First-principles data

[DFT (PBE)] orthorhombic PdNi₂C₂ (Cmcm, #63): total magnetic moment per atom = 0.00 μ_B/atom
[DFT (PBE)] MoN (P63/mmc): lattice constant a = 2.860 Å, unit-cell edge length c = 11.41 Å, crystallographic density Dx = 9.035 g/cm3, mean distance to the closest neighbouring atom = 2.166 Å, shortest Mo–neighbor distance in the first coordination shell = 2.150 Å, maximum distance from Mo to its first-shell neighbors = 2.215 Å [measured: MoN (hexagonal): density = 9.18 g/cm³ (theoretical density)]
[PET-OMat-S (machine-learned potential)] monoclinic Na₂CoRuO₄ (C2/m, #12), biaxially strained by +1.6% in the (100) plane: strain energy = 3.356 meV/atom, direction-averaged in-plane stress σip (positive for tension) = 2.962 GPa
[rev-vdW-DF2] rhombohedral CuCrNI (R3m, #160), P = 4 GPa (remark: not the ground state): total magnetic moment per atom = 0.78 μ_B/atom